Computed values

crystal, symmetry, method, electronic density of states at the Fermi level N(E_F) [per eV per atom]
Mo12Al3Si, Pmmm, r2SCAN, 0.50
Y3AsP2, P-3m1, r2SCAN, 0.077
platinum monoboride, P-1, r2SCAN, 0.20
ZnV2C, R3m, r2SCAN, 0.43
Ni2CaP4, I4/mmm, r2SCAN, 0.25
SnAgDy, P6_3mc, r2SCAN, 0.12
CuMnHf2, Fm-3m, r2SCAN, 0.64
Y2La3SrTe6, C2/m, r²SCAN+rVV10, 0.61
YbPtGe2, Immm, r2SCAN, 0.53
SrMgZn10, Pmmm, r2SCAN, 0.27
Sr2Cu2Al, C2/c, r2SCAN, 0.59
AlMn4Nb3, P4/mmm, r2SCAN, 0.41